Sc<sub>2</sub>CoSi<sub>2</sub> (space group C2/m), neutral Sc vacancy (V<sub>Sc</sub>) (6-fold site), 30-atom cell by r²SCAN+rVV10 => density of states within about 0.4 eV of the Fermi level 0.572 states/eV per atom
PtNi<sub>5</sub>Al<sub>6</sub> (space group Pmmm) by HSE12s => density of states within about 0.4 eV of the Fermi level 0.285 states/eV per atom
Nb3Mo3CN5 (space group P3m1), neutral Nb vacancy (site 3 of 3), 48-atom cell by HSE => density of states within about 0.4 eV of the Fermi level 0.332 states/eV per atom
MnPtPd<sub>2</sub> (space group P4/mmm), Cr replacing Mn (Cr<sub>Mn</sub>), 1 in 8 by r²SCAN+rVV10 => density of states within about 0.4 eV of the Fermi level 0.845 states/eV per atom, spin polarisation near the Fermi level 1.48 %, net spin moment of the cell 37.29 μB, largest spin moment on one atom 4.231 μB
Mg<sub>4</sub>La<sub>2</sub>IrRh (space group Amm2), Li replacing Mg (Li<sub>Mg</sub>) (next to 2 Ir, 5 La, 4 Mg and 1 Rh), 1 in 12 by vdW-DF-C09 => density of states within about 0.4 eV of the Fermi level 0.660 states/eV per atom
Fe<sub>5</sub>Sn (space group P2/m) by SOGGA => density of states within about 0.4 eV of the Fermi level 0.883 states/eV per atom, spin polarisation near the Fermi level -0.22 %, largest spin moment on one atom 2.446 μB
Ta<sub>2</sub>WTiC<sub>4</sub> (space group Cmmm), neutral Ta-on-W antisite (Ta<sub>W</sub>), 32-atom cell by GGA-PBEsol => density of states within about 0.4 eV of the Fermi level 0.323 states/eV per atom
MgCuP (space group P6<sub>3</sub>/mmc) by OFR2 => density of states within about 0.4 eV of the Fermi level 0.108 states/eV per atom
RhIn<sub>5</sub> (space group Pmma), Tl replacing In (Tl<sub>In</sub>) (site 2 of 4), 1 in 20 by GGA-PBEsol => density of states within about 0.4 eV of the Fermi level 0.359 states/eV per atom
Ag<sub>2</sub>GaSnSe<sub>4</sub> (space group I-4), neutral Ga-on-Sn antisite (Ga<sub>Sn</sub>), 40-atom cell by r²SCAN => density of states within about 0.4 eV of the Fermi level 0.254 states/eV per atom
Sc<sub>10</sub>In<sub>3</sub>Sb<sub>3</sub> (space group P-62m), neutral Sb vacancy (V<sub>Sb</sub>), 32-atom cell by r²SCAN => density of states within about 0.4 eV of the Fermi level 0.808 states/eV per atom
L12 Pt<sub>3</sub>Ag, Ir replacing Ag (Ir<sub>Ag</sub>), 1 in 8 by BEEF-vdW => density of states within about 0.4 eV of the Fermi level 0.990 states/eV per atom
alpha-NbPd<sub>3</sub>, Au replacing Pd (Au<sub>Pd</sub>) (site 1 of 2), 1 in 27 by LDA => density of states within about 0.4 eV of the Fermi level 0.519 states/eV per atom
Sc8Fe3RuPd4 (space group I4/mmm) by GGA-PBEsol (remark: doubtful) => density of states within about 0.4 eV of the Fermi level 0.467 states/eV per atom
Ca2Zn7Al (space group P-4m2) by HSE => density of states within about 0.4 eV of the Fermi level 0.414 states/eV per atom
Pd<sub>3</sub>Te<sub>2</sub> (space group Cmcm) by GGA-PBEsol => density of states within about 0.4 eV of the Fermi level 0.531 states/eV per atom